First-principles data

rev-vdW-DF2 run on CHCHCHC adsorbed on Rh(111) precovered with 3.0 I per nm², 1.01 nm² cell finished: smallest bond length between C of the adsorbate and Rh of the surface = 1.94 Å, r_max(C–C), adsorbate-internal bonds = 1.45 Å, max. C-H bond length (adsorbate) = 1.12 Å